low-density amorphous InGaZnO4 (4.75 g/cm³), O atom (bonded to 3 In and 1 Zn; 3.46 Å from the defect) at an O vacancy (charge 0; the missing O was bonded to 1 In, 1 Ga and 1 Zn; nearest metals In at 1.7 Å, Ga at 1.7 Å, Zn at 2.4 Å, Ga at 3.0 Å and Zn at 3.7 Å) by r2SCAN (remark: not checked against measurements; a learned potential made the glass; with the core hole its sign may differ) -> O 1s BE shift (initial state only) vs. mean O BE of the defect-free film -0.16 eV, initial-state contribution to the O 1s binding energy shift, referenced to the same atom with no defect present -0.15 eV